Simulation summary

B2 RuAl in Pm-3m, -3.6% uniaxial strain along [001], other dimensions held; PET-OMAD-S (machine-learned potential); E(ε) − E(0): 17.38 meV/atom; uniaxial stress (tension positive): -12.40 GPa
La3 Mg1 Y2 in P4/mmm, +0.75% uniaxial strain along [110]; MACE-MPA-0 (machine-learned potential); E(ε) − E(0): 0.179 meV/atom; uniaxial stress (tension positive): 0.227 GPa
Cs2YbCl4 in I4/mmm, -0.75% biaxial strain in the (001) plane; SevenNet-0+D3(BJ) (machine-learned potential); E(ε) − E(0): 0.639 meV/atom; average in-plane stress (tensile positive): -0.395 GPa
Ag1 Al1 O2 in P6_3/mmc, -1.5% biaxial strain in the (11-20) plane; CHGNet 0.3.0 (machine-learned potential); E(ε) − E(0): 4.666 meV/atom; average in-plane stress (tensile positive): -4.623 GPa
zinc-blende ZnS, -3% uniaxial strain along [001], other dimensions held; PBEsol+D3(BJ); E(ε) − E(0): 6.177 meV/atom; uniaxial stress (tension positive): -3.459 GPa
ScGaAl2N4 in P-42m, +0.5% biaxial strain in the (001) plane; r2SCAN meta-GGA; E(ε) − E(0): 0.274 meV/atom; average in-plane stress (tensile positive): 1.072 GPa
Pd5 Ru1 in P-62m, +3% uniaxial strain along [11-20], other dimensions held; MACE-MPA-0 (machine-learned potential); E(ε) − E(0): 8.944 meV/atom; uniaxial stress (tension positive): 5.997 GPa
Au in Fm-3m, +1.5% uniaxial strain along [111]; MS0 (remark: doubtful); E(ε) − E(0): 1.125 meV/atom
C15 TiCr2, +3% biaxial strain in the (001) plane; MACE-MPA-0 (machine-learned potential); E(ε) − E(0): 9.875 meV/atom; average in-plane stress (tensile positive): 4.177 GPa
Cu2ZnSiS2Te2 in C2, +1.5% biaxial strain in the (001) plane; SCAN+rVV10; E(ε) − E(0): 2.741 meV/atom; average in-plane stress (tensile positive): 1.618 GPa
In5GaS8 in I-4, -2% uniaxial strain along [110]; PET-OMAD-S (machine-learned potential) (remark: doubtful: this method may have relaxed the cell to another structure than the given one); E(ε) − E(0): 1.739 meV/atom; uniaxial stress (tension positive): -1.150 GPa
C1 Hf2 N4 in P-3m1, +2% uniaxial strain along [0001]; PET-OMat-S (machine-learned potential); E(ε) − E(0): 4.177 meV/atom; uniaxial stress (tension positive): 5.317 GPa
ordered Sn0.125Si0.875 in P-4m2, -0.5% biaxial strain in the (001) plane; GFN1-xTB (tight binding); E(ε) − E(0): 0.449 meV/atom; average in-plane stress (tensile positive): -0.593 GPa
Pb2 S1 Se2 Sn1 in P-3m1, +2% biaxial strain in the (10-10) plane; PET-MAD-S 1.6 (machine-learned potential); E(ε) − E(0): 5.287 meV/atom; average in-plane stress (tensile positive): 1.470 GPa
3R-MoSe2 in R3m, +1.5% uniaxial strain along [1-100], other dimensions held; GFN1-xTB (tight binding); E(ε) − E(0): 1.749 meV/atom; uniaxial stress (tension positive): 1.814 GPa
AlB4N5 in Imm2, +2% biaxial strain in the (001) plane; DFT (PBEsol); E(ε) − E(0): 10.44 meV/atom; average in-plane stress (tensile positive): 12.45 GPa